Simulation summary

SnSi5 (I-4m2) (+2.4% uniaxial strain along [110]) was studied in DFT-HSE06, where its calculated E_gap equals 0.79 eV.
Within SCAN, Ge2O8TaY (I-4m2) is found to have an average electron effective mass of 1.63 m0.
Cl2CuLi4N (Immm) was studied in DFT-HSE06, where its calculated lowest direct bandgap equals 2.475 eV and its hole effective mass (harmonic mean over directions) equals 1.091 m0.
Within HSEsol, LiRb2Sb (Cmcm) is found to have an average volume per atom of 38.1 Å³ per atom.
Within DFT-PBEsol, Al2CoFe (Fm-3m) (at a pressure of 10 GPa) (remark: without LO-TO splitting) is found to have a highest Γ-point phonon frequency of 398 cm^-1.
ordered Mg0.75Zn0.25S (R-3m) was studied in DFT-PBEsol, where its lowest zone-center optical phonon frequency (negative if imaginary) equals 89.56 cm^-1, its directionally averaged lattice thermal conductivity κL at 300 K equals 2.505 W/(m K), its 300 K lattice thermal conductivity (LTC) transverse to the c axis equals 2.662 W/(m K), its c-axis lattice thermal conductivity at 300 K equals 2.192 W/(m K) and its direction-averaged lattice contribution to the thermal conductivity at 300 K with every element isotopically pure equals 2.525 W/(m K).
Within DFT-PBEsol, In2Na2SeTe3 (C2) is found to have a hole effective mass (harmonic mean over directions) of 0.401 m0, a Hill shear modulus of 5.39 GPa, a VRH-averaged elastic modulus E of 14.85 GPa, an isotropic Poisson ratio (VRH) of 0.379 and a longitudinal sound velocity vl (polycrystalline) of 2.524 km/s.
Within DFT-PBEsol, ordered ZnS0.75Te0.25 (P3m1) is found to have a lowest zone-center optical phonon frequency (negative if imaginary) of 39.12 cm^-1, a directionally averaged lattice thermal conductivity κL at 300 K of 9.518 W/(m K), a 300 K lattice thermal conductivity (LTC) transverse to the c axis of 10.94 W/(m K), a c-axis lattice thermal conductivity at 300 K of 6.681 W/(m K) and a direction-averaged lattice contribution to the thermal conductivity at 300 K with every element isotopically pure of 9.903 W/(m K).
GaIn2La3 (P-3m1) (under uniaxial strain of +0.75% in the [11-20] direction) was studied in DFT-r2SCAN, where its mean lateral strain ε_lat equals -0.224 %.
Cu2NiSnS4 (I-4) was studied in DFT-r2SCAN, where its density of states within about 0.2 eV of the Fermi energy equals 0.452 states/eV per atom, its spin polarization around the Fermi energy equals -68.30 % and its largest atomic spin magnetic moment equals 1.124 Bohr magnetons.
Within DFT-r2SCAN, Al2Rh2Y (Fmmm) is found to have an a of 6.017 Å, a lattice parameter b of 6.020 Å, a unit-cell parameter c of 9.844 Å, a theoretical density of 6.495 g/cm3, an average nearest-neighbor distance ⟨dNN⟩ of 2.583 Å and an average distance d_avg from Al to the 5 nearest atoms of 2.460 Å.
HMgPRa (P3m1) ((0001) in-plane biaxial strain of -0.5%) was studied in DFT-r2SCAN, where its a equals 4.445 Å, its unit-cell parameter c equals 5.325 Å, its theoretical density equals 5.144 g/cm3, its average nearest-neighbor distance ⟨dNN⟩ equals 2.261 Å, its shortest Mg–neighbor distance in the first coordination shell equals 1.903 Å and its longest Mg bond length in the first coordination shell equals 1.903 Å.
CaF8Y2 (C2/m) was studied in SevenNet-0 (machine-learned potential), where its formation energy per atom equals -3.99 eV/atom.
AuCoRh2 (I-4m2) was studied in DFT-HSE06, where its net spin moment equals 1.13 Bohr magnetons per atom.
Within DFT-PBEsol, HfRh2Zn (Fm-3m) is found to have an average volume per atom of 14.9 Å³ per atom.
Within DFT-r2SCAN, Cd2Cu4GeS8Si (Pm) (remark: without LO-TO splitting) is found to have a highest Γ-point phonon frequency of 503 cm^-1.